We ran DFT-r2SCAN on hexagonal GaN2TiV2 in No. 194 and found that its modulus of rigidity is 139 GPa and its Young's modulus E is 336 GPa. When sinoite (N2OSi2) is calculated with DFT-r2SCAN, the EST(h⁺) is 0.26 eV and the ε_STH − ε_VBM is 1.15 eV.